crystal, space group, method, interband contribution to ε_2 at 3 eV, interband contribution to ε_2 at 5 eV
Ag4BiMg5, No. 123, r2SCAN, 4.5, 2.8